Q: What does r2SCAN give for the (041) surface of YCo4Ga [Cmmm]?
A: The surface energy is 1.9 J/m2.

Q: What does r2SCAN+rVV10 give for a (310) slab of CsRbCdSnTe₄ [P-42c]?
A: The surface energy is 0.4 J/m2.